cassiterite (tin(IV) oxide), (F_O + Ga_Sn) complex, charge +1, spin 1/2, about Cs symmetry, nucleus: Sn with 6 O at 2.05 to 2.10 Å, 4.71 Å from the atom with the most spin, mean of 2 alike
functional: HSE06
remark: the isotropic part lacks core polarization
smallest-magnitude ¹¹⁹Sn A-tensor principal component: 17.4 MHz
intermediate-magnitude principal component of the tin-119 hyperfine interaction: 21.1 MHz
A(¹¹⁹Sn) principal value (largest in magnitude): 21.2 MHz